DFT results

orthorhombic Na$_2$ZnTe$_2$ (Ibam, No. 72) was studied in PBE, where its density equals 4.09 g/cc, its E$_{hull}$ (compound itself excluded from the hull) equals 13 meV atom⁻¹ and its cohesive energy (E$_{coh}$) equals 2.36 eV per atom.

orthorhombic Lu$_7$Ir$_2$Te$_2$ (Imm2, No. 44) was studied in r²SCAN, where its density equals 11.27 g/cc, its cohesive energy (E$_{coh}$) equals 5.47 eV per atom and its total DOS at the Fermi energy equals 0.48 per eV per atom.

Within r²SCAN, tetragonal CZTS (I$\bar{4}$, No. 82) is found to have a density of 4.60 g/cc, an E$_{hull}$ (compound itself excluded from the hull) of 1 meV atom⁻¹ and a cohesive energy (E$_{coh}$) of 3.62 eV per atom. When Cu2ZnSnS4 (I-4) is measured, the density is 4.6 g/cm³ (kesterite, X-ray density from cell and atomic weights, approximate).

rhombohedral CsWIF$_6$ (R3m, No. 160) was studied in r²SCAN, where its density equals 3.90 g/cc, its E$_{hull}$ (compound itself excluded from the hull) equals 65 meV atom⁻¹ and its cohesive energy (E$_{coh}$) equals 4.29 eV per atom.

Within r²SCAN, orthorhombic LuHf$_2$Ir$_3$Sn$_3$ (Imm2, No. 44) is found to have a density of 12.47 g/cc, an E$_{hull}$ (compound itself excluded from the hull) of 45 meV atom⁻¹, a cohesive energy (E$_{coh}$) of 6.14 eV per atom and a total DOS at the Fermi energy of 1.15 per eV per atom.

Within r²SCAN+U, orthorhombic LiV$_2$Br$_6$ (Fdd2, No. 43) is found to have a density of 4.08 g/cc.

Within r²SCAN+U, orthorhombic sodium manganese trifluoride (Pnma, No. 62) is found to have a density of 3.55 g/cc. Experiment gives it a density of 3.492 g/cm³ (X-ray density).

Within r²SCAN, rhombohedral Li$_2$SrCdN$_2$ (R$\bar{3}$m, No. 166) is found to have a density of 4.51 g/cc, an E$_{hull}$ (compound itself excluded from the hull) of 138 meV atom⁻¹ and a cohesive energy (E$_{coh}$) of 2.95 eV per atom.

monoclinic FeNi$_4$P (C2/m, No. 12) was studied in r²SCAN, where its density equals 8.34 g/cc, its E$_{hull}$ (compound itself excluded from the hull) equals 156 meV atom⁻¹, its cohesive energy (E$_{coh}$) equals 4.61 eV per atom and its total DOS at the Fermi energy equals 0.60 per eV per atom.

hexagonal PaRhZn (P$\bar{6}$m2, No. 187) was studied in r²SCAN, where its density equals 12.06 g/cc, its cohesive energy (E$_{coh}$) equals 4.89 eV per atom and its total DOS at the Fermi energy equals 0.637 per eV per atom.

rhombohedral Fe$_4$Co$_2$SiAs (R$\bar{3}$m, No. 166) was studied in r²SCAN, where its density equals 8.20 g/cc, its E$_{hull}$ (compound itself excluded from the hull) equals 81 meV atom⁻¹, its cohesive energy (E$_{coh}$) equals 4.63 eV per atom and its total DOS at the Fermi energy equals 0.57 per eV per atom.

Within PBE, cubic Ba$_2$CrOsO$_6$ (Fm$\bar{3}$m, No. 225) is found to have a density of 7.94 g/cc, an E$_{hull}$ (compound itself excluded from the hull) of 129 meV atom⁻¹ and a cohesive energy (E$_{coh}$) of 5.57 eV per atom.